Calculated properties

| Formula | System | Method | Remark | Result |
|---|---|---|---|---|
| α-cristobalite SiO₂(101) with 4.9 single Si-OH groups per nm² | reaction O-Cu(acac)* + H2 → O-CuH* + Hacac (co-reactant's ligand exchange; following O-H* + Cu(acac)2 → O-Cu(acac)* + Hacac; the grafted Cu is bonded to one O of the surface), cell cross-section 1.63 nm² parallel to the surface | rev-vdW-DF2//r2SCAN+rVV10 | not checked against measurements | adsorption energy before reaction (negative if bound) 0.03 eV; reaction energy (from the separated reactants to the separated products) 1.43 eV; reaction energy (from the separated reactants to the adsorbed products, before desorption) 0.47 eV; desorption energy of the gaseous product 0.96 eV |
| mono-I-terminated Ge(100)-(2×1) (one I bonded to each dimer atom) | etch step Cl2(g) → Cl (on a further I) + Cl (on the site's own Ge), with none of the surface's bonds parted, and I-I formed (the first reaction of Cl2 near the Ge-Ge dimer bond of (*Ge)2(*GeI)GeI), simulation cell with a 1.28 nm² cross-section parallel to the surface | RPBE//r2SCAN+rVV10 | not checked against measurements | adsorption energy before reaction (negative if bound) 0.07 eV; reaction energy (from the separated reactants to the product) 1.26 eV |
| H-Si(111) surface | reaction GeH3SiH3(g) + H* → SiH3* + GeH4(g) (exchange with a surface group; the molecule's Si atom gives one of its own H atoms to the leaving group, and takes the surface's) at a surface Si atom, calculated in a cell of 1.15 square nanometers | HSE06-D3(BJ)//r2SCAN+rVV10 | not checked against measurements | adsorption energy before reaction (negative if bound) -0.34 eV; reaction energy (from the separated reactants to the separated products) -0.29 eV; reaction energy (from the separated reactants to the adsorbed products, before desorption) -0.53 eV; desorption energy of the gaseous product 0.25 eV |
| GaN(0001) at θ(Cl) = 0.75 ML with respect to top-layer Ga | ligand transfer Cl* + Al(CH3)3 → CH3* + AlCl(CH3)2, which hands CH3 to a top Ga atom (originally bonded to 3 N and 2 Cl), simulation cell with a 1.05 nm² cross-section parallel to the surface | RPBE//r2SCAN+rVV10 | not checked against measurements; the polar slab has an unscreened field | adsorption energy before reaction (negative if bound) 0.90 eV; reaction energy (from the separated reactants to the adsorbed products, before desorption) 0.49 eV |
| hydroxylated α-Al₂O₃(0001), with 15.3 bridging OH per nm² | reaction O-H* + In(NMe2)3 → O-In(NMe2)2* + HNMe2 (first ligand exchange), calculated in a cell of 1.37 square nanometers | RPBE//r2SCAN+rVV10 | not checked against measurements | adsorption energy before reaction (negative if bound) -0.17 eV; reaction energy (from the separated reactants to the separated products) -0.46 eV; reaction energy (from the separated reactants to the separated products, at the best site found) -0.60 eV; reaction energy (from the separated reactants to the adsorbed products, before desorption) -0.24 eV; desorption energy of the gaseous product -0.23 eV |
| amorphous-phase HfF₄ | ligand transfer F* + SiBr4 → Br* + SiFBr3, which hands Br to a top Hf atom (originally bonded to 6 F), simulation cell with a 1.39 nm² cross-section parallel to the surface | rev-vdW-DF2//r2SCAN+rVV10 | not checked against measurements; one site of one small amorphous model | adsorption energy before reaction (negative if bound) -0.41 eV; reaction energy (from the separated reactants to the separated products) -0.26 eV; reaction energy (from the separated reactants to the adsorbed products, before desorption) -0.47 eV; desorption energy of the gaseous product 0.22 eV |
| β-Si3N4(0001) with 6.0 NH2 and 6.0 NH per nm² | reaction N-H* + B(OMe)3 → N-B(OMe)2* + MeOH (first ligand exchange), 1.50 nm² cell | HSE06-D3(BJ)//r2SCAN+rVV10 with a ωB97M-V cluster correction | not checked against measurements | adsorption energy before reaction (negative if bound) -0.55 eV; reaction energy (from the separated reactants to the separated products) 0.01 eV; reaction energy (from the separated reactants to the adsorbed products, before desorption) -0.25 eV; desorption energy of the gaseous product 0.26 eV |
| Cu(100) clean surface | reaction AlMe3 → AlMe2* + Me* (dissociative adsorption), cell cross-section 1.01 nm² parallel to the surface | rev-vdW-DF2//r2SCAN+rVV10 | not checked against measurements | adsorption energy before reaction (negative if bound) -0.95 eV; reaction energy (from the separated reactants to the product) -0.79 eV |